Within SevenNet-0+D3(BJ) (machine-learned potential), rhombohedral ZrAl<sub>2</sub>PbO<sub>6</sub> (R32, no. 155) (remark: without LO-TO splitting) is found to have a highest-frequency Γ mode without LO–TO splitting of 790 cm-1.